DFT results

film of hexagonal TaB2 (0001) on palmierite-type Ba3P2O8 (01-15), fit 2 by r2SCAN+rVV10 -> minimum atom–atom distance between film and substrate 2.16 Å, interfacial dipole energy 2.35 eV
film of trigonal Ta2C (10-10) on orthorhombic LaYO3 (110) by r2SCAN+rVV10 -> minimum atom–atom distance between film and substrate 1.97 Å, interfacial dipole energy 2.82 eV
film of rhombohedral Bi (0001) on cubic SrN2O6 (110) by r2SCAN+rVV10 -> minimum atom–atom distance between film and substrate 3.10 Å, interfacial dipole energy -0.346 eV
film of cubic Sc3InN (100) on tetragonal TlAlF4 (001) by r2SCAN+rVV10 -> minimum atom–atom distance between film and substrate 3.09 Å, interfacial dipole energy 0.367 eV